Simulation summary

compound, space group, functional, remark, enthalpy of mixing ΔH_mix from the Pmn21 end members LaAlSe2 and LaAlS2 [meV atom⁻¹]
LaAlSeS, #6, HSE, doubtful: the cell and its end members may not have kept one structure, 13.11